Within r2SCAN+rVV10, an adsorbed copper cluster of 3 atoms on the clean W-terminated WC(0001) surface (most favorable lying-down configuration) is found to have a shortest intracluster Cu–Cu distance of 2.53 angstrom, a nearest-neighbour distance to surface W of 2.44 angstrom, a net atomic charge summed over the cluster, Bader method of -0.72 e, a net Hirshfeld spin moment of the cluster of 0.0 μ_B and an adhesion energy relative to the free cluster frozen in its supported geometry (positive = bound) of 8.30 eV.

An O atom (bonded to 1 In, 1 Ga and 1 Zn; 3.20 Å from the defect) at interstitial H (charge -1; as a hydroxyl; nearest metals In at 2.3 Å, Ga at 2.5 Å, In at 2.5 Å, Ga at 2.8 Å and Zn at 3.0 Å) in amorphous InGaZnO4 (cooled at 3 K/ps) was studied in DFT (r2SCAN) (remark: such values missed their lab check; a learned potential made the glass; metals trap two of the electrons, and in HSE06 such forms are almost never as stable as charge +1), where its oxygen-17 quadrupolar coupling C_Q equals 5.61 MHz and its quadrupolar asymmetry parameter ηQ equals 0.56.

The reaction BH3(g) + Cl* → BH2* + HCl(g) (exchange with a surface group; the two bonds swap partners) at a surface Ge atom next to Si on Cl/Si(001)-(2×1) surface (cell area 2.36 nm²) was studied in HSE06-D3(BJ)//r2SCAN+rVV10 (remark: not checked against measurements), where its reaction barrier with respect to the adsorbed initial state equals 1.76 eV, its ETS relative to the separated reactants equals 1.42 eV, its E(TS) − E(adsorbed products) equals 1.55 eV and its overall barrier height including desorption, max(Ej − Ei) over all states i and later states j equals 1.76 eV.

Tetrakis(dimethylamido)hafnium adsorbed on a full inhibitor layer of CF3COOH (bound by CF3COOH + OH* → C2O2F3* + H2O; 4.2 per nm²) on non-crystalline HfO2 with 6.7 surface OH groups per square nanometer (surface cell area 1.19 nm²) was studied in transition-state theory on r2SCAN+rVV10 (remark: not checked against measurements; one patch of a glass that a learned potential made; with estimated vibrations), where its log10 of the pre-exponential for desorption of the adsorbed molecule without reaction, in s⁻¹, at 250 °C equals 19.1.

Within DFT (r2SCAN), the vacancy–silicon complex (V(Al)–Si(Al)) in AlN (charge -1, C1 symmetry, local vibrational mode: the only one, mainly a stretch of N-Si) is found to have a harmonic vibrational frequency of 977 cm⁻¹, a harmonic vibrational frequency with silicon-30 substituted for the defect's silicon-28 atom of 970 cm⁻¹ and a mode wavenumber in the harmonic approximation (one N 1.68 Å from the defect's Si labelled as ¹⁵N rather than ¹⁴N) of 955 cm⁻¹.

Within HSE06 + transition-state theory with r2SCAN prefactors, an O vacancy holding two H in amorphous In-Ga-Zn oxide (In:Ga:Zn = 2:1:2) (mean over sites) (remark: a learned potential made the glass; not checked against measurements; a larger cell would probably lower r2SCAN's barrier at some sites) is found to have a log10 of the rate per second for two metal-bound H converting to H2, lowest-barrier path, charge 0, at 100 °C of -7.2, a log10 of the rate per second for two metal-bound H converting to H2, lowest-barrier path, charge 0, at 250 °C of -1.3 and a log10 of the rate per second for two metal-bound H converting to H2, lowest-barrier path, charge 0, at 400 °C of 2.0.

Within HISS, interstitial O in a non-crystalline In-Ga-Zn mixed oxide (In:Ga:Zn = 2:3:1 by moles of metal) (at a site where it rests at charge 0 as a peroxide ion, with O bonded to In at 2.12 Å, In at 2.19 Å, and O bonded to Ga at 2.00 Å, Ga at 2.03 Å, Fermi level at the conduction band minimum, against ½O2) (remark: a learned potential made the glass; not checked against measurements, and a related check on crystals missed; one site in one model) is found to have an E^f (q = 0) of 1.08 eV and an E^f (q = -2) of -2.37 eV.

Within PBEsol on rescaled r2SCAN geometries, a free-standing 1.15 nm thick (111) film of Al (Fm-3m) (5 atomic layers, with 7.3 N atoms/nm² adsorbed in an ordered layer on the top face, 300 K, current along [1-21]) (remark: not checked against measurements) is found to have a ballistic electrical conductance per unit transverse length of 12.7 G₀/nm, a ballistic conductance per unit area of 0.848 ×10¹⁵ S/m², a ballistic conductance per unit area relative to bulk of 0.566, a conductivity relative to bulk at the same constant relaxation time of 0.336 and a ballistic conductance ratio G/G_clean (same crystallographic direction) of 0.600.

a single W adatom on W(110) with 25% of the surface-layer atoms replaced by Sn was studied in DFT (PBEsol) (remark: not checked against measurements; the added element's arrangement is assumed), where its Ed (hopping, easiest direction) equals 2.288 eV and its adatom–surface atom exchange barrier, Eex equals 2.096 eV.

the Σ19 [1-10] symmetric tilt grain boundary with (331) boundary planes in RhAl (CsCl structure) was studied in RPBE (remark: not checked against measurements), where its work of separation equals 2.30 J m-2.

Within rev-vdW-DF2//r2SCAN+rVV10, the reaction Bi (adatom) + Ge (top layer) → Bi (top layer) + Ge (adatom) (an adatom's exchange into the top layer) on clean Ge(001)-2x1 (2.56 nm² supercell) (remark: not checked against measurements) is found to have a ΔE_rxn of 0.01 eV.

a free-standing (010) film of 6 cation layers cut from monoclinic (P21/c) Hf0.5Zr0.5O2 (Hf and Zr in alternate planes, with 1 × (O replaced by 2 Cl) on each face per 27 Å² cell) was studied in r2SCAN+rVV10 (remark: not checked against measurements), where its avg. Cl bond length (Cl CN = 2, lower-E_vac side) equals 2.62 angstrom, its average QTAIM atomic charge of Cl coordinated to 2 cations at the surface with the lower vacuum level equals -0.66 e, its avg. O bond length (O CN = 2, lower-E_vac side) equals 1.94 angstrom, its average QTAIM atomic charge of O coordinated to 2 cations at the surface with the lower vacuum level equals -1.19 e, its avg. O bond length (O CN = 3, lower-E_vac side) equals 2.06 angstrom and its average QTAIM atomic charge of O coordinated to 3 cations at the surface with the lower vacuum level equals -1.30 e.

Tetrakis(dimethylamido)hafnium adsorbed on a full inhibitor layer of ethanol (bound by EtOH + OH* → C2H5O* + H2O; 4.7 per nm²), less one molecule per cell, on amorphous Ta2O5 with 4.7 OH per nm² (1.27 nm² cell, gas at 10 Pa) was studied in transition-state theory on ωB97M-V//r2SCAN+rVV10 (remark: not checked against measurements; one patch of a glass that a learned potential made; the slab has a lower form; with estimated vibrations), where its log10(equilibrium coverage) of the molecularly adsorbed species at 250 °C, as a fraction of sites and with reactions neglected equals -0.8.

coherently strained Au on Zn(0001) was studied in DFT (PBEsol) (remark: the same calculation in r2SCAN+rVV10 missed its lab check on wetting; a layer relaxed to another structure in this method), where its film growth energy per atom for monolayer 3, referenced to the relaxed bulk metal equals 0.34 eV.

the gas-phase dissociative electron attachment e⁻ + ZnEt(SMe) → ZnEt + SMe⁻ was studied in CCSD(T)//ωB97X-D3(BJ) (remark: not checked against measurements), where its thermodynamic energy threshold E_thr at 0 K equals 1.62 eV.

gaseous WH⁺ (quintet, cation of: tungsten monohydride) was studied in ωB97X-D3(BJ), where its zero-point energy correction equals 0.127 eV and its harmonic vibrational frequency equals 2048 cm⁻¹.

Within LAK + Landauer transport, interstitial O at the asymmetric 35.4° grain boundary (1 -4 1)/(-11 -4 5) (Σ27) in fcc Rh (site ranked 104 of 146 from the most stable by a learned potential, 1.09 solute atoms per nm²) (remark: the same calculation in r2SCAN missed its lab check on pure metals' clean boundaries) is found to have a solute contribution to the specific grain boundary resistance of 0.052 fΩ m², a specific resistance (resistance × area) of 0.485 fΩ m², an average reflection probability R for electrons incident from the (1 -4 1) grain of 53.8 %, an average reflection probability R for electrons incident from the (-11 -4 5) grain of 53.3 % and a ballistic Landauer conductance per unit area of 1.105 ×10¹⁵ S/m².

SrRu2P2 (I4/mmm, No. 139) (structure optimized with r2SCAN) was studied in LAK + Boltzmann transport with a constant relaxation time (remark: the same calculation in r2SCAN missed its lab check on Hall coefficients for a constant mean free path), where its 295 K ordinary Hall coeff. (low field, B along a, − for electrons, + for holes) equals 4.46 ×10⁻¹⁰ m³/C, its RH (ordinary, B → 0, B ∥ c, T = 295 K, negative if electron-like) equals -6.11 ×10⁻¹⁰ m³/C and its directional mean of the ordinary Hall coefficient for ωcτ ≪ 1 at 295 K (RH < 0 for electrons) equals 0.933 ×10⁻¹⁰ m³/C.

A surface Ru atom (bonded to O and 9 Ru, and to Cl of the adsorbate; 1.1 Å below the adsorbate-free surface's top heavy atom; one of 3 alike) beside reacted ClF3 (split into Cl (on Ru) and 3 × F (on Ru)) on Ru(0001)-(2×2) with 0.25 ML of O in hcp sites (adsorbate coverage of 0.99 per nm²) was studied in r2SCAN ΔSCF on r2SCAN+rVV10 geometries (remark: its lab check passed, but had no case like this; other products may be lower), where its Ru 3d5/2 core-electron binding energy (CEBE) from EF on a scale anchored to one measured line equals 280.22 eV, its Ru 3d5/2 chemical shift referenced to the substrate's own Ru 3d5/2 line equals 0.22 eV, its Ru 3d5/2 CLS in the initial-state approximation, relative to the substrate peak equals 0.27 eV and its final-state component of the Ru 3d5/2 CLS (referenced to the substrate line) equals -0.05 eV.

Within LAK on r2SCAN geometries, an O atom (bonded to 2 In and 2 Zn at 1.97 to 2.22 Å) in amorphous mixed oxide of indium, gallium and zinc in the atomic proportions 1:1:2 (non-defective cell, melt-quench realization 3) (remark: such values missed their lab check; a learned potential made the glass) is found to have an oxygen-17 quadrupolar coupling C_Q of 1.93 MHz.

An O atom (neighbours Zn at 1.87 Å (which has 4 O), In at 2.08 Å (6 O), In at 2.20 Å (6 O); 2.63 Å from the defect) at an O vacancy (charge +1; the missing O was bonded to 1 In and 3 Zn; nearest metals In at 1.8 Å, Zn at 1.9 Å, Zn at 2.2 Å, Zn at 2.6 Å and Zn at 3.3 Å) in amorphous indium zinc oxide with an atomic In:Zn ratio of 1:1 was studied in DFT (r2SCAN) (remark: not checked against measurements; a learned potential made the glass; it may ionize in a larger cell; this form is never the stable one in HSE06), where its contact hyperfine parameter for O-17 equals -47.6 MHz, its principal ¹⁷O hyperfine coupling constant of smallest magnitude equals -37.0 MHz, its ¹⁷O HFC tensor principal value of intermediate magnitude equals -37.1 MHz and its ¹⁷O HFC tensor principal value of greatest magnitude equals -68.6 MHz.

Within RPBE on r2SCAN geometries, Au_i in amorphous Ta4N5 (relaxation started from the biggest holes in the network, averaged over sites) (remark: not checked against measurements; a learned potential made the glass; the glass settled further at some sites) is found to have an insertion energy relative to bulk Au of 1.13 eV.

Within scalar-relativistic MP2, the Sr + I system (two neutral atoms in free space) (lowest electronic state found, classical scattering, repulsive part of the potential, vs. center-of-mass energy) (remark: not checked against measurements) is found to have a transport cross-section σtr at E = 100 eV of 5.97 Å², a transport cross-section σtr at E = 300 eV of 3.56 Å², a transport cross-section σtr at E = 1000 eV of 1.90 Å² and a transport cross-section σtr at E = 3000 eV of 1.00 Å².

The etch step (*Ge)2GeF2 + HF(g) + H2O(g) → (*Ge)GeF3 + *GeH + H2O(g) (HF breaking the Ge-Ge back bond, with H2O as the proton's relay; once the site has reacted with 1 HF) on dimerized Ge(100)-(2×1) with one terminal Ge-H bond per dimer atom (cell area 1.28 nm²) was studied in transition-state theory on r2SCAN+rVV10 (remark: this method missed its lab check on barriers; a lower path may exist), where its base-10 logarithm of the first-order rate constant in s⁻¹ for reaction of the adsorbed reactant at 25 °C equals -14.8, its base-10 logarithm of the first-order rate constant in s⁻¹ for reaction of the adsorbed reactant at 250 °C equals -3.5 and its base-10 logarithm of the first-order rate constant in s⁻¹ for reaction of the adsorbed reactant at 600 °C equals 2.4.